formula, symmetry, case, functional, remark, result
barium tantalum chromium oxide Ba₃Ta₂CrO₉, P3̄m1, -, PBEsol, -, minimum optical phonon frequency ω_min at the Γ point (imaginary modes negative) 104.3 cm^-1
Sr-Mg-Ag compound SrMgAg₅, I4̄m2, -, HSE06, -, theoretical band gap 0.00 eV
Ti-Mo-Ga compound Ti₃MoGa₂, Cmmm, -, r2SCAN, -, enthalpy of formation -0.50 eV atom⁻¹
WCrSi₄C₆, P3m1, -, r2SCAN, -, crystallographic density D_x 5.302 g cm⁻³; mean NN distance 1.902 Å; lattice constant a 3.097 Å; lattice parameter c 15.84 Å; Cr-site bond length averaged over the 4 nearest neighbours 1.954 Å
calcium zirconium tin oxide Ca₂ZrSnO₆, Pmm2, in the Pb₂ZrSnO₆ lattice, HISS, -, CBM effective mass 0.43 m0
SOBr₂, P2₁/c, pressurized to 1 GPa, LDA, -, theoretical E_g^dir 2.199 eV
GaB₂Sb₃, Imm2, -, CAM-B3LYP, -, theoretical band gap 3.19 eV
BeCu₂GeS₄, Aem2, -, TM, doubtful: it includes the strain energy of another functional's geometry, enthalpy of formation -0.49 eV atom⁻¹
BeHgSiSe4, I-4, on the lattice of BeHgGeSe4, HSE06, -, theoretical band gap 2.10 eV
La2PdAs2, P63/mmc, -, WC, -, electronic density of states near the Fermi level (within about 0.2 eV) 0.234 states/eV per atom
Sb4TeSe3Cl4, P3m1, "-2.4% biaxial strain in the (0001) plane, other dimensions held", MACE-MPA-0+D3(BJ) (machine-learned potential), -, elastic strain energy 7.440 meV/atom; mean in-plane stress (negative in compression) -1.696 GPa
Mn-Fe-Ni compound Mn₂Fe₅Ni₃, P2/m, -, MEAM (force field), -, minimum optical phonon frequency ω_min at the Γ point (imaginary modes negative) -41.47 cm^-1
Co2Pt3, C2/m, -, AM05, doubtful: it includes the strain energy of another functional's geometry, enthalpy of formation -0.05 eV atom⁻¹
Fe3Ge2, R-3m, spins parallel, PBEsol, -, volume per atom 12.9 A^3/atom
URhIn, P-62m, -, HSE06, -, net spin moment 0.80 μB per atom
Zn₂GeO₄, R3̄, "-3% uniaxial deformation along [0001], cell otherwise fixed", r2SCAN+D3(BJ), -, elastic strain energy 8.599 meV/atom; uniaxial stress (tension positive) -7.047 GPa